Calculations on the (11-20) surface of La2Y3 (space group R-3m) (7.2 Å film) with r2SCAN yield a mean nearest-neighbour distance of 3.489 angstrom, a film thickness measured between the outermost atomic centers of 5.386 angstrom and a smallest interatomic separation of 3.435 angstrom.
Calculations on a neutral Ba self-interstitial in Ba2CdSb2 (space group Cmc2_1, orthorhombic) (30-atom supercell, referenced to the pure elements) with HSE06 (remark: doubtful: it includes the strain energy of another functional's geometry) yield a defect formation enthalpy ΔHf of 1.3 eV.
Calculations on a neutral Ge-site vacancy (next to 4 Si) in Ge2Si5Sn3 (space group Imm2, orthorhombic) (30-atom supercell, referenced to the pure elements) with r2SCAN+rVV10 yield a defect formation enthalpy ΔHf of 3.7 eV.
Calculations on a (1 1 0)-oriented surface of Cu4Rh3 (space group I4/mmm, tetragonal) (7.5 Å thick) with PBEsol yield an electronic DOS in a window of about ±0.2 eV centered on the Fermi energy of 1.353 states/eV per atom.
Calculations on a substitutional Cd impurity at the Sn site (site 1 of 3) in AgBa2Pt3Sn4 (space group P-4m2, tetragonal) (site fraction 1/16) with AM05 yield an electronic DOS in a window of about ±0.4 eV centered on the Fermi energy of 0.525 states/eV per atom.
Calculations on a neutral Zr-site vacancy (15-fold site) in NZnZr3 (space group Cmcm, orthorhombic) (supercell size: 30 atoms) with HSE06 yield an electronic DOS in a window of about ±0.4 eV centered on the Fermi energy of 0.482 states/eV per atom.
Calculations on a (1 1 0)-oriented surface of In5La4Y (space group P4/mmm, tetragonal) (8.1 Å thick) with r2SCAN yield a mean nearest-neighbour distance of 3.347 angstrom and a smallest interatomic separation of 3.186 angstrom.
Calculations on a (1 0 0)-oriented surface of CuIr2Nb (space group I4/mmm, tetragonal) (5.9 Å thick) with PET-OMAD-S (machine-learned potential) yield a surface formation energy of 2.9 J m⁻².
Calculations on the (001) surface of Ni3In4 (space group C2/m) (4.9 Å film) with PBEsol yield a surface formation energy of 1.1 J m⁻².
With HSE06, we obtain for S substituting for P (site 3 of 4) in Ga2AlP2As (space group P3m1) (1 in 12) (remark: doubtful) a computed max. energy gap near EF of 1.525 eV.
With HSE06, we obtain for a substitutional As impurity at the O site (2-fold site) in magnesium metavanadate (MgV2O6) (space group C2/m, monoclinic) (site fraction 1/36) (remark: doubtful: it includes the strain energy of another functional's geometry) a substitution energy E_sub of 5.8 eV.
Calculations on a neutral N vacancy (site 4 of 4) in Ga3Al3N4As2 (space group P3m1) (36-atom cell) with r2SCAN+SOC yield an electronic DOS in a window of about ±0.4 eV centered on the Fermi energy of 0.177 states/eV per atom.
With PBEsol, we obtain for Y3RhPd2InSn2 (space group Amm2) a volume per atom of 21 Å3/atom.
Calculations on a substitutional Mn impurity at the Cd site (next to 4 Se) in Cd4MgS3Se2 (space group Cm, monoclinic) (site fraction 1/12) with SevenNet-l3i5 (machine-learned potential) yield a substitution energy E_sub of 0.3 eV.
Calculations on a neutral O interstitial in Hf3Pd4Ge2Si2 (space group C2/m) (33-atom cell, from the pure elements) with MACE-MPA-0 (machine-learned potential) yield a defect formation enthalpy ΔHf of -2.7 eV.
With vdW-DF-cx, we obtain for a (1 1 0)-oriented surface of CuNi3 (space group P4/mmm, tetragonal) (8.7 Å thick) a vacuum work function of 4.8 eV.
Calculations on YMn4Si2 (space group Cmmm) with r2SCAN yield an electronic DOS in a window of about ±0.4 eV centered on the Fermi energy of 0.620 states/eV per atom.
Calculations on a (11-20)-oriented surface of CN3Nb3W (space group P3m1, trigonal) (4.4 Å thick) with PBEsol yield a vacuum work function of 4.0 eV.
Calculations on the (110) surface of Ba3LaAg4 (space group P4/mmm) (13.9 Å film) with r2SCAN yield an electronic DOS in a window of about ±0.2 eV centered on the Fermi energy of 0.968 states/eV per atom.
With HISS+SOC, we obtain for AlCY (space group Cmcm, orthorhombic) an electronic DOS in a window of about ±0.4 eV centered on the Fermi energy of 0.092 states/eV per atom.
With LDA, we obtain for an atomically thin sheet of As5P (space group Aem2, orthorhombic) (1 monolayer) (remark: doubtful) a CBM depth below vacuum of 3.8 eV.
Calculations on a neutral H interstitial in Ag3In7Sn2 (space group P3m1) (36-atom cell, from the pure elements) with r2SCAN (remark: doubtful: it includes the strain energy of another functional's geometry) yield a defect formation enthalpy ΔHf of 0.8 eV.
With PBEsol, we obtain for ZnHg3V4O14 (space group C2) a volume per atom of 14 Å3/atom.
Calculations on Al2TaZn (space group P4/mmm, tetragonal) with HISS yield an electronic DOS in a window of about ±0.4 eV centered on the Fermi energy of 0.295 states/eV per atom.
Calculations on a neutral Ge-site vacancy (site 2 of 7) in Ge7Si3Sn6 (space group Pm, monoclinic) (32-atom supercell, referenced to the pure elements) with MACE-MPA-0 (machine-learned potential) yield a defect formation enthalpy ΔHf of 1.4 eV.
Calculations on a (0 1 0)-oriented surface of AlB2CoMn (space group Amm2, orthorhombic) (5.8 Å thick) with HSE06 yield an electronic DOS in a window of about ±0.2 eV centered on the Fermi energy of 0.322 states/eV per atom.
With r2SCAN, we obtain for AsCrMnRu (space group F-43m, cubic) a volume per atom of 14 Å3/atom.
With r2SCAN, we obtain for the (100) surface of LuCuCoP2 (space group I-4m2) (5.6 Å film) a mean nearest-neighbour distance of 2.343 angstrom, a film thickness measured between the outermost atomic centers of 4.137 angstrom and a smallest interatomic separation of 2.171 angstrom.
With HSE06, we obtain for pyrite-type zinc peroxide a volume per atom of 10 Å3/atom.
Calculations on Se substituting for P (site 2 of 4) in In6GaP7 (space group P1) (1 in 14) with HSE06 (remark: doubtful: it includes the strain energy of another functional's geometry) yield a substitution energy E_sub of 0.7 eV.
Calculations on BaIn6AlGa (space group P4mm) with r2SCAN yield a volume per atom of 26 Å3/atom.
Calculations on Cu2La3Sn2 (space group Immm, orthorhombic) with r2SCAN+D3(BJ)-ATM yield an electronic DOS in a window of about ±0.2 eV centered on the Fermi energy of 0.649 states/eV per atom, a spin polarisation in the vicinity of the Fermi level of 34.92 % and a maximum spin magnetic moment on a single atom of 0.163 μ_B.